Compound  Theory  Remark  Result
lone Co atom adsorbed on Ta(110) with both in-plane lattice constants expanded by 3%  r²SCAN+rVV10  functionals disagree on its spin  distance to the nearest Ta atom (at the easiest hop's saddle) 2.41 Å; height above the clean surface's outermost atom (at the easiest hop's saddle) 1.84 Å; Bader charge (at the easiest hop's saddle) -0.48 e; magnitude of its Hirshfeld spin moment (at the easiest hop's saddle) 1.84 μB
a single Cu adatom on bare θ-TaN(0001), ending in Ta  rev-vdW-DF2  -  distance to the nearest Ta atom (at its lowest site) 2.61 Å; height above the clean surface's outermost atom (at its lowest site) 1.96 Å; Bader charge (at its lowest site) -0.38 e; magnitude of its Hirshfeld spin moment (at its lowest site) 0.00 μB